crystal	system	functional	remark	QTAIM charge on the reacting O atom at the transition state [e]	QTAIM charge on the reacting Si atom at the transition state [e]	QTAIM charge on the reacting N atom at the transition state [e]
hydroxylated α-cristobalite SiO$_{2}$(101) (single silanols, 4.9 OH/nm²)	reaction O-SiH2(NEt2)* + NH3 → O-SiH(NH2)(NEt2)* + H2 (co-reactant's ligand exchange; following O-H* + SiH2(NEt2)2 → O-SiH2(NEt2)* + HNEt2; the grafted Si is bonded to one O of the surface), simulation cell of area 1.63 nm²	r2SCAN+rVV10	charges from the smooth valence density	-1.48	2.94	-1.50